| Compound | Space group | System | Method | Remark | Result |
|---|---|---|---|---|---|
| U2Co2Sn | P4/mbm | (100) surface, 3.6 Å film | PET-OMat-S (machine-learned potential) | - | surface energy 1.58 J/m2 |
| Pt2AuZn6(100) | C2/m | d_slab = 8.1 Å | DFT (r2SCAN) | - | work function 4.45 eV |
| MgHfZn11 | P-1 | Ga_Zn center (next to 10 Zn), 1/22 substitution | hybrid DFT (HSE06) | - | substitution energy 0.30 eV |
| Zr3RhGa5(10-10) | P-62m | d_slab = 11.4 Å | HISS | - | work function 3.70 eV |
| TaNb3W2C3 | P3m1 | v_W⁰ center (site 2 of 2), 36-atom supercell, referenced to the pure elements | hybrid DFT (HSE06) | doubtful: it includes the strain energy of another functional's geometry | formation energy 3.91 eV |
| WMoSe2Te2 | C2/m | - | HSE06+D3 | - | mean spacing of the layers 6.802 Å |
| TaNb3P4 | P1 | Zr substituting for Ta, 1 in 4 | DFT (r2SCAN) | - | lattice constant a 4.737 Å; lattice constant b 6.205 Å; lattice constant c 9.473 Å; mean distance from the doped site to its 6 nearest neighbours 2.599 Å; change in volume per atom 1.104 % |
| Fe4Pt4Ni | I4/mmm | - | DFT (r2SCAN) | - | magnetic moment 1.62 μB/atom |
| BaCu2P4 | Fddd | - | DFT (r2SCAN) | - | density of states within about 0.4 eV of the Fermi level 0.146 states/eV per atom |
| VNi | Pnma | Nb_V center (10-fold site), 1/16 substitution | r2SCAN+SOC | doubtful: it includes the strain energy of another functional's geometry | substitution energy 0.09 eV |
| PaCl4(001) | I4_1/amd | d_slab = 13.1 Å | hybrid DFT (HSE06) | - | magnetic moment 0.20 μB/atom |
| Zr4RuN2 | Cmcm | F substituting for N, 1 in 8 | DFT (PBEsol) | doubtful: it relaxed to a cell whose proportions differ from the given one's by over 8% | density of states within about 0.4 eV of the Fermi level 0.519 states/eV per atom |
| MoAl4 | Cm | Ge_Al center (site 1 of 7), 1/24 substitution | WC | doubtful: it includes the strain energy of another functional's geometry | substitution energy 0.16 eV |
| Ti2Al(001) | Pnma | d_slab = 12.6 Å | DFT (r2SCAN) | - | density of states within about 0.2 eV of the Fermi level 0.848 states/eV per atom |
| NaTaN2 | I-42d | - | HISS | - | theoretical smallest direct gap 4.351 eV |
| Zr5Ru4Ni(110) | P4/mmm | d_slab = 9.1 Å | HSE12s | - | density of states within about 0.2 eV of the Fermi level 0.618 states/eV per atom |